Simulation summary

La2O3 [R-3c] was studied in AM05, where its ΔH_f equals -3.4 eV/atom. When La2O3 (hexagonal, P-3m1) is measured, the formation enthalpy is -428.7 kcal/mol (298.15 K).